{"compound": "Cu", "space_group": "Fm-3m", "system": "Si-P pair (Si on Cu's site and P on Cu's site), 108-site supercell, 3.70 Å apart, on lattice sites 3.57 Å apart, sharing 4 host neighbours", "method": "RPBE on rescaled r2SCAN geometries", "remark": "the same calculation in r2SCAN missed its lab check on indium's pairs in Cu and Ag; may not be converged with the k-mesh", "binding energy (positive if they attract) [eV]": 0.022}